ZrGeO4 (I-4m2), (100) surface, 3.9 Å film by GGA-PBE → average nearest-neighbor distance 1.880 angstrom, z_max − z_min of the slab's atomic positions 3.087 angstrom, minimum interatomic distance 1.817 angstrom